Calculated properties

1. LiMgPO4 (space group Pnma): GW (G0W0@r²SCAN) theoretical E_gap 9.41 eV
2. LuTaO4 (lutetium tantalate) (space group P21212): DFT-HSE06 theoretical E_gap 4.87 eV
3. K3SeS2 (space group P31m): DD-RSH-CAM with spin-orbit coupling theoretical E_gap 3.50 eV
4. calcium lutetium aluminum oxide CaLuAlO4 (space group I4mm): DFT-HSE06 theoretical E_gap 5.47 eV
5. RbLiY2S4 (space group R-3m): DFT-HSE06 theoretical E_gap 3.15 eV
6. ytterbium scandium tantalum oxide Yb2ScTaO6 (space group P21/c): DFT-PBE theoretical E_gap 0.35 eV
7. sodium strontium oxide Na2SrO2 (space group Fdd2): r²SCANh theoretical E_gap 3.48 eV
8. HfSe4 (space group C2/c), no spin: r²SCAN+rVV10 theoretical E_gap 0.62 eV
9. Co3OF4 (space group Cmcm): r²SCAN+U theoretical E_gap 3.16 eV
10. BaMg2Si2 (space group I4/mmm): DFT-HSE06 theoretical E_gap 0.00 eV
11. GeICl (space group P3m1): DFT-HSE06 theoretical E_gap 3.15 eV
12. OsAsSe (space group P21/c): DFT-HSE06 theoretical E_gap 1.60 eV
13. titanium lead hydride Ti3PbH (space group Pm-3m): DFT-PBEsol theoretical E_gap 0.00 eV
14. Mg(N3)2 (magnesium azide) (space group P-4n2): DFT-HSE06 theoretical E_gap 5.42 eV
15. potassium sodium cobalt oxide KNaCoO3 (space group P21): DFT-HSE06 theoretical E_gap 3.05 eV
16. bismuth gold oxide BiAuO2 (space group C2/c): DFT-HSE06 theoretical E_gap 1.99 eV